DFT (PBE) run on tetragonal Na2Au (space group I4/mcm) finished: D(E) averaged from about 0.2 eV below to about 0.2 eV above EF = 0.290 states/eV per atom